First-principles data

SrPbTi₂O₆ in Amm2 by DFT (r2SCAN) => volume 12 Å³ per atom
Ga₄BiSb₃ in P-43m by r2SCAN+rVV10 => heat of formation -0.1 eV atom⁻¹
Sr₃Al₃NbSi₂O₁₄ in P321 by DFT (r2SCAN) => κ_lat along the a axis at 300 K from the phonon Boltzmann equation in r2SCAN 2.33 W/(m K), b-axis lattice thermal conductivity at 300 K from the Boltzmann transport equation with r2SCAN 2.33 W/(m K), c-axis phonon thermal conductivity κ_ph at T = 300 K (Boltzmann transport equation, r²SCAN meta-GGA) 3.69 W/(m K), r2SCAN BTE mean free path Λ_50 at 50% thermal conductivity accumulation at 300 K 21.3 nm, isotropic average of the lattice thermal conductivity tensor at 300 K without isotopic disorder (phonon Boltzmann equation, r2SCAN meta-GGA) 2.80 W/(m K), four-phonon contribution to the total scattering rate of heat-carrying phonons at 300 K (BTE, r2SCAN) 11.3 %
AgCoF₆ in P-1, temperature: 300 by Boltzmann equation in r2SCAN (remark: without scattering by spins) => average lattice thermal conductivity at 300 K from the Boltzmann transport equation with r2SCAN 4.01 W/(m K), r2SCAN phonon thermal conductivity κ_ph in the direction of poorest heat conduction at 300 K 2.41 W/(m K), maximum-to-minimum directional phonon thermal conductivity ratio at 300 K from the r²SCAN functional 2.26
La3ScO6 in R-3 by HSE06, on the structure from r2SCAN, of the electrons alone, at long wavelengths => birefringence at the HSE06 level 0.032, index of refraction calculated with HSE06 1.953
Y₅Hg₄Tl in P4/mmm by Eliashberg theory (on r2SCAN's linear response, with PBEsol's spin-orbit correction) => product λ⟨ω²⟩ of EPC constant and mean square phonon frequency in r2SCAN, with any SOC correction 50 meV², α²F-weighted log-average phonon energy from r2SCAN, including any correction for SOC 7.2 meV
Mg₅ZnO₆ in C2/m by DFT (r2SCAN) => bulk elastic modulus 171 GPa
La3YO6 in R-3 by PBE0 (remark: without LO-TO splitting) => highest-frequency Γ mode without LO–TO splitting 564 1/cm
Nb₆RhPd in P4/mmm by DFT (r2SCAN) => heat of formation -0.1 eV atom⁻¹
Co₂ZrO₆ in P-31m by DFT (r2SCAN) => volume 10 Å³ per atom
Li₄MgAu in P6/mmm by DFT (r2SCAN) => resistivity ρ at 300 K 16 micro-ohm cm
Zr₃ZnN in Cmcm by r2SCAN+rVV10 => bandwidth of hyperbolic dispersion 0.00 eV, CIELAB chroma C*_ab 7, L* value 77, a* 0.00, CIE 1976 colour parameter b* 7, lowest plasma energy ħω_p over all polarisations 1.86 eV
Ge(OH)Cl in C2/m by an optimally tuned hybrid (PBE-based) => optimally tuned α_SR 36.4 %, spread Ω of the Wannier function used in the optimal tuning 1.61 Å²
Cd₂TeSe in R3m by r2SCAN+rVV10 => bulk elastic modulus 47 GPa
Ag₂PbSeS₂ in Cmc2₁, (110) surface by r2SCAN+rVV10 => specific surface energy 0.2 J m⁻²
Cu₂HgSnTeSe₃ in Cm by r2SCAN+rVV10 => volume 26 Å³ per atom